DFT results

r2SCAN+D4 gives monoclinic NbTe4I (C2/m, #12) a density of 5.85 g cm⁻³ and an energy relative to the most stable decomposition products of 12 meV per atom.

r2SCAN+U predicts that hexagonal WO3 (P6/mmm, #191) has a density of 6.44 g cm⁻³. Experimentally, WO3 (P21/c) has a density of 7.16 g/cm³ (crystalline, approximate).